Calculated properties

MACE-MPA-0 (machine-learned potential) predicts that tetragonal Rb$_2$LiAuH$_6$ (I4/mmm) has a second-order elastic constant C$_{44}$ of 11.33 GPa, a ν$_{VRH}$ of 0.213, a speed of sound (longitudinal, polycrystalline) of 2.773 km s⁻¹, a polycrystalline transverse sound velocity of 1.674 km s⁻¹ and a θ$_D$ from elastic constants of 216.8 K. SevenNet-0 (machine-learned potential) gives tetragonal TiNbMn$_2$ (P4/mmm) a second-order elastic constant C$_{44}$ of 20.13 GPa, a ν$_{VRH}$ of 0.405, a speed of sound (longitudinal, polycrystalline) of 6.048 km s⁻¹, a polycrystalline transverse sound velocity of 2.414 km s⁻¹ and a θ$_D$ from elastic constants of 339.6 K. MACE-MPA-0 (machine-learned potential) gives TiTa2Fe3 (P4/mmm) a second-order elastic constant C$_{44}$ of 78.42 GPa, a ν$_{VRH}$ of 0.327, a speed of sound (longitudinal, polycrystalline) of 5.081 km s⁻¹, a polycrystalline transverse sound velocity of 2.577 km s⁻¹ and a θ$_D$ from elastic constants of 358.1 K. DFT-PBEsol predicts that Ta2Ni2AlIn (P-4m2) has a second-order elastic constant C$_{44}$ of 77.85 GPa, a ν$_{VRH}$ of 0.281, a speed of sound (longitudinal, polycrystalline) of 5.182 km s⁻¹, a polycrystalline transverse sound velocity of 2.859 km s⁻¹ and a θ$_D$ from elastic constants of 373.3 K. MACE-MPA-0 (machine-learned potential) predicts that tetragonal AgCo$_2$AlTe$_4$ (I$\bar{4}$2m) (remark: not the ground state; doubtful: the cell is unstable against strain in DFT) has a second-order elastic constant C$_{44}$ of 24.10 GPa and a ν$_{VRH}$ of 0.321. PET-OMat-S (machine-learned potential) predicts that tetragonal TaNi$_6$Si (P4/mmm) has a second-order elastic constant C$_{44}$ of 121.0 GPa, a ν$_{VRH}$ of 0.316, a speed of sound (longitudinal, polycrystalline) of 5.818 km s⁻¹, a polycrystalline transverse sound velocity of 3.016 km s⁻¹ and a θ$_D$ from elastic constants of 444.8 K. MACE-MPA-0 (machine-learned potential) predicts that ScTi3N4 (P63/mmc) has a second-order elastic constant C$_{44}$ of 153.0 GPa, a ν$_{VRH}$ of 0.228, a speed of sound (longitudinal, polycrystalline) of 9.414 km s⁻¹, a polycrystalline transverse sound velocity of 5.585 km s⁻¹ and a θ$_D$ from elastic constants of 856.5 K. DFT (r2SCAN) gives TaIrCoCu (F-43m) a second-order elastic constant C$_{44}$ of 130.9 GPa and a ν$_{VRH}$ of 0.387. DFT-PBEsol predicts that rhombohedral Cd$_3$Zn$_2$Se$_4$Te (R3m) has a second-order elastic constant C$_{44}$ of 15.46 GPa, a ν$_{VRH}$ of 0.348, a speed of sound (longitudinal, polycrystalline) of 3.667 km s⁻¹, a polycrystalline transverse sound velocity of 1.769 km s⁻¹ and a θ$_D$ from elastic constants of 197.6 K. MACE-MPA-0 (machine-learned potential) gives tetragonal Ti$_2$CrMo (P4/mmm) a second-order elastic constant C$_{44}$ of 10.92 GPa, a ν$_{VRH}$ of 0.413, a speed of sound (longitudinal, polycrystalline) of 4.851 km s⁻¹, a polycrystalline transverse sound velocity of 1.863 km s⁻¹ and a θ$_D$ from elastic constants of 254.3 K. PET-OMAD-S (machine-learned potential) gives trigonal Pb$_6$Se$_5$Te (P$\bar{3}$m1) a second-order elastic constant C$_{44}$ of 40.95 GPa, a ν$_{VRH}$ of 0.297, a speed of sound (longitudinal, polycrystalline) of 3.000 km s⁻¹, a polycrystalline transverse sound velocity of 1.611 km s⁻¹ and a θ$_D$ from elastic constants of 173.9 K. MACE-MPA-0 (machine-learned potential) gives Ga3Al4As4Sb3 (R3m) a second-order elastic constant C$_{44}$ of 24.57 GPa, a ν$_{VRH}$ of 0.294, a Vickers hardness predicted by an empirical model of 4.266 GPa, a speed of sound (longitudinal, polycrystalline) of 4.640 km s⁻¹, a polycrystalline transverse sound velocity of 2.505 km s⁻¹ and a θ$_D$ from elastic constants of 281.5 K. PET-OMat-S (machine-learned potential) gives HfIr5In4 (P4/mmm) a second-order elastic constant C$_{44}$ of 73.37 GPa, a ν$_{VRH}$ of 0.338, a speed of sound (longitudinal, polycrystalline) of 4.127 km s⁻¹, a polycrystalline transverse sound velocity of 2.040 km s⁻¹ and a θ$_D$ from elastic constants of 263.5 K. PET-OMAD-S (machine-learned potential) predicts that tetragonal In$_4$PAs$_2$Sb (I$\bar{4}$) has a second-order elastic constant C$_{44}$ of 33.06 GPa, a ν$_{VRH}$ of 0.298, a Vickers hardness predicted by an empirical model of 3.732 GPa, a speed of sound (longitudinal, polycrystalline) of 3.963 km s⁻¹, a polycrystalline transverse sound velocity of 2.127 km s⁻¹ and a θ$_D$ from elastic constants of 230.3 K. MACE-MPA-0 (machine-learned potential) predicts that rhombohedral GaAl$_4$PSb$_4$ (R3m) has a second-order elastic constant C$_{44}$ of 23.72 GPa, a ν$_{VRH}$ of 0.300, a Vickers hardness predicted by an empirical model of 3.978 GPa, a speed of sound (longitudinal, polycrystalline) of 4.708 km s⁻¹, a polycrystalline transverse sound velocity of 2.518 km s⁻¹ and a θ$_D$ from elastic constants of 276.4 K. PET-MAD-S 1.6 (machine-learned potential) predicts that tetragonal BaYSb (I4/mmm) has a second-order elastic constant C$_{44}$ of 18.31 GPa, a ν$_{VRH}$ of 0.267, a speed of sound (longitudinal, polycrystalline) of 3.526 km s⁻¹, a polycrystalline transverse sound velocity of 1.988 km s⁻¹ and a θ$_D$ from elastic constants of 199.4 K.